Calculated properties

DFT (r2SCAN) run on orthorhombic RbPbNpO6 in No. 74 finished: nearest neighbours (Np–O) = 1.96 Å, nearest neighbours (Pb–O) = 2.07 Å, nearest neighbours (Rb–O) = 2.91 Å